Calculated properties

At the RPBE + harmonic transition-state theory on rescaled rev-vdW-DF2 geometries and vibrations level, the outward B diffusion step at the TiSi(210) surface terminated by Si and Ti (axes b < c < a, 1.0 B atoms/nm², from its most stable site up to 2.15 Å deep to that on the surface) (remark: not checked against measurements; run without spin, though it may be magnetic; a host atom moved far off its site; the saddle leads to a state with a displaced host atom) shows a log₁₀(k/s⁻¹) at 200 °C of -8.1, a log₁₀(k/s⁻¹) at 300 °C of -4.4 and a log₁₀(k/s⁻¹) at 400 °C of -1.8. According to BEEF-vdW + harmonic transition-state theory on rescaled rev-vdW-DF2 geometries and vibrations, inward diffusion of H at the ferromagnetic Co(0001) surface (the most weakly bound atom of an adsorbed layer of 14.7 H atoms/nm² (7 per cell), with the others left on the surface, from its most stable site on the surface to that up to 2.15 Å deep, no tunneling) (remark: not checked against measurements; the saddle leads to a state with another adatom moved) has a log₁₀(k/s⁻¹) at 200 °C of 4.8, a log₁₀(k/s⁻¹) at 300 °C of 6.3 and a log₁₀(k/s⁻¹) at 400 °C of 7.3.